We ran rev-vdW-DF2 on the surface step CH3N(CH)CH2* + O* → CH3N(CH)CH* + OH* on the (110) face of molybdenum (remark: not checked against measurements) and found that its reaction energy (each species adsorbed separately) is 0.75 eV.
When the reaction O-[C4H12NSi]* + Hf(MeCp)2Me2 → O-Hf(MeCp)2Me* + [C4H12NSi]Me (Hf(MeCp)2Me2 = dimethylbis(methylcyclopentadienyl)hafnium) at a full inhibitor layer of bis(dimethylamino)dimethylsilane (bound by SiMe2(NMe2)2 + H* → SiC4H12N* + C2H7N; 2.1 per nm²) on amorphous SiO2 surface with an OH density of 4.1 nm⁻² (in-plane cell area 1.45 nm²) is calculated with ωB97M-V//r²SCAN+rVV10 (remark: not checked against measurements; one patch of a glass that a learned potential made; the slab has a lower form), the reaction energy (from the separated reactants to the adsorbed products) is -0.15 eV and the reaction energy (from the separated reactants to the separated products) is -0.33 eV.
When the reaction AlH2(N(CH3)2)* → AlH2* + N(CH3)2* on Al-terminated Al3Ta(110) is calculated with optB88-vdW//rev-vdW-DF2 (remark: this method puts whole depositions too far uphill), the reaction energy (each species adsorbed separately) is 0.59 eV.
We ran rev-vdW-DF2 on Ti(NH2)F2(ads) → Ti(NH2)F(ads) + F(ads) on TiN(100) with mixed N/Ti termination (remark: this method puts whole depositions too far uphill) and found that its reaction energy (each species adsorbed separately) is 0.62 eV.
We ran r²SCAN+rVV10//rev-vdW-DF2 on the reaction cyclo[C(CH2CH3)(O)CHCHCHCH]* + O* → cyclo[C(CH2CH3)(O)CCHCHCH]* + OH* on Ru(10-15) (remark: not checked against measurements) and found that its reaction energy (each species adsorbed separately) is 0.25 eV.
When the surface reaction MoO(NH)(OH)(ads) → MoO(H2O)N(ads) on Mo/N-terminated β-Mo2N(001) is calculated with rev-vdW-DF2 (remark: this method puts whole depositions too far uphill), the reaction energy (each species adsorbed separately) is 0.98 eV.
We ran rev-vdW-DF2 on the surface step CH3CNCH3* + O* → CH3NCCH2* + OH* on the (111) face of copper (remark: not checked against measurements) and found that its reaction energy (each species adsorbed separately) is 0.24 eV.
When SiCl(CH3)3* → Si(CH3)3* + Cl* on Co(0001) is calculated with optB88-vdW//rev-vdW-DF2 (remark: not checked against measurements), the reaction energy (each species adsorbed separately) is -0.69 eV.